Calculated properties

In the lab, RbH2AsO4 (I-42d) shows a refractive index of 1.6183 (at 300 nm, in the basal plane) and a refractive index of 1.5121 (at 1000 nm, along c). RbH2AsO4 [Fdd2] was studied in r2SCAN shifted to the HSE06 gap, where its index of refraction along a at a wavelength of 589 nm equals 1.57, its real part of the refractive index for E ∥ b at 589 nm equals 1.60 and its index of refraction for c-polarized light (589 nm) equals 1.55.

Rb2WBr6 [C2/m] was studied in r2SCAN+U+rVV10 shifted to the HSE06 gap, where its principal refractive index at 589 nm (20° from a) equals 2.28, its real part of the refractive index for E ∥ b at 589 nm equals 2.36 and its refractive index (589 nm, 15° from c) equals 2.48.

SSeSn [P6$_3$mc, No. 186] was studied in r2SCAN+rVV10 shifted to the HSE06 gap, where its refractive index perpendicular to the c axis at 589 nm equals 3.24 and its index of refraction for c-polarized light (589 nm) equals 3.16.

BiC$_2$NaO$_6$ [C2/c, No. 15] was studied in r2SCAN shifted to the HSE06 gap, where its refractive index (589 nm, 25° from c) equals 1.71, its real part of the refractive index for E ∥ b at 589 nm equals 1.91 and its principal refractive index at 589 nm (43° from a) equals 1.96.